Formula	Space group	System	Theory	Vacuum work function [eV]
chalcopyrite As2CdSn	I-42d	(1 0 1) slab, top layer Cd, then As and Sn	r2SCAN+rVV10	4.90
FeGa2Sc6	P-62m	(0001) slab, top layer Sc3Ga2, then Sc3Fe	r²SCAN	3.09
Ca10Pt7Si3	P6_3/mcm	(10-10) slab, top layer 2 Ca, then Si	r²SCAN	2.92
La2RhSi3	P6/mmm	(0001) slab, top layer 2 La, then RhSi3	r²SCAN	3.24
FeGa2Ir4Mg	P4/mmm	(0 0 1) slab, top layer MgGa, then 2 Ir	r²SCAN	2.87
B4Mo2NbW	Amm2	(1 0 2) slab, top layer W, then 2 B	r²SCAN	4.71
rock-salt ThC	Fm-3m	(110) surface, ending in half a plane of ThC over ThC	r²SCAN	2.73
Ta3Mo5	Immm	(013) surface, ending in Ta over Mo	r²SCAN	3.83